DFT results

compound & space group & case & method & remark & result \\
\hline
PbSnCl4 & - & sheet, +4% uniaxial strain along a shortest lattice vector, other dimensions held & GGA-PBE & - & strain energy per atom 4.276 meV per atom; 2D uniaxial stress σ (positive in tension) 0.672 N/m \\
CN$_{2}$Ti$_{3}$ & P2$_{1}$/m, no. 11 & ε$_{biax}$ = -3% in the (001) plane, all other strains zero & PET-OMat-S (machine-learned potential) & - & strain energy per atom 37.22 meV per atom; average in-plane stress (tensile positive) -21.62 GPa \\
rutile-type tungsten(IV) oxide & - & +1.2% isotropic strain within the (001) plane & GGA-PBEsol & - & strain energy per atom 6.553 meV per atom; average in-plane stress (tensile positive) 8.207 GPa \\
Au$_{3}$Pt$_{4}$ & R3m, no. 160 & +2% uniaxial deformation along [0001] & DFT-LDA & doubtful & strain energy per atom 3.188 meV per atom \\